## La2Zn3MnGe4 (#115), neutral H_i, 30 atoms per supercell
HSE06 hybrid DFT results
density of states within about 0.4 eV of the Fermi level: 0.263 states/eV per atom
spin polarisation near the Fermi level: -30.80 %
net spin moment of the cell: 11.3 μB
largest spin moment on one atom: 4.110 μB

## KTlCdSnTe4 (#23)
GGA-PBEsol results
formation energy: -0.45 eV per atom

## Ti2Au (001) surface (#139), 5.6 Å thick film
HSE06 hybrid DFT results
density of states within about 0.2 eV of the Fermi level: 1.836 states/eV per atom

## fergusonite LaNbO4 (C2/c), Na substituting for La, 1 in 4
GGA-PBEsol results
net spin moment of the cell: 1.989 μB
largest spin moment on one atom: 0.224 μB

## stannite Cu2HgSiTe4 (#121)
B3LYP results
calculated widest gap near the Fermi level: 1.257 eV
calculated gap between filled and empty levels: 1.257 eV

## Zr3SiO (#63)
TM results
remark: doubtful: it includes the strain energy of another functional's geometry
formation energy: -1.66 eV per atom

## SrPSe3 (P21/c), (110) surface, 9.2 Å film
vdW-DF3-opt1 results
ionization potential: 4.88 eV

## NdCuGa3 (I4mm), (100) surface, 4.2 Å film
SOGGA results
work function: 4.13 eV